Computed values

We ran hybrid DFT (HSE06) on TcAlGe [I4mm] and found that its computed direct band gap is 1.64 eV and its computed band gap with SOC is 0.94 eV.